DFT results

We ran r²SCAN on TaWO4 in Cmmm and found that its electronic density of states near the Fermi level (within about 0.2 eV) is 0.404 states/eV per atom.
When H1 Mo1 Ti1 in Cm (ε_[001] = -3%, uniaxial) is calculated with WC, the electronic density of states near the Fermi level (within about 0.2 eV) is 0.709 states/eV per atom and the Fermi velocity averaged over the Fermi surface is 3.600 10⁵ m/s.